DFT results

DFT-r2SCAN gives heavily Mg-doped 4H-SiC (P6_3mc) with 2.78% substitution on the C sublattice (1.3×10²¹ cm⁻³) (periodic array of neutral dopants, site beside 4 Si (quasi-cubic), at the undoped r2SCAN lattice, site symmetry 1) (remark: not checked against measurements; another form is close in energy, and other methods may prefer it) an average Mg nearest-neighbor distance of 2.367 angstrom, a smallest first-neighbour distance around magnesium of 2.123 angstrom, a largest distance from Mg to a nearest neighbor of 2.801 angstrom, a Mg off-center displacement of 1.14 angstrom, an average nearest-neighbor distance of the replaced atom in the undoped crystal of 1.887 angstrom and an average relative lattice constant change expected on relaxing the supercell of 0.569 %.
DD-r²SCAN predicts that a pair made of carbon at the nitrogen position and calcium at the aluminum position in AlN (aluminum nitride) (most stable geometry for each charge state) (remark: not checked against measurements) has a lowest eigenvalue of the elastic dipole tensor in charge state -1, with the Fermi level at the VBM (positive for lattice expansion) of 9.3 eV, a middle of the three eigenvalues of the elastic dipole P, charge state q = -1, Fermi level pinned at the VBM, P > 0 for expansion of 29.4 eV and a maximum principal elastic dipole, charge -1, E_F − E_VBM = 0 (positive for expansion) of 29.4 eV.